Calculated properties

| Crystal | Theory | Remark | Barrier height from the adsorbed reactant to the transition state [eV] |
|---|---|---|---|
| splitting of SiHN(CH3)2* into N(CH3)2* and SiH* on the C54-TiSi2(111) surface with silicon as the outermost layer | rev-vdW-DF2 | this method missed its lab check | 0.58 |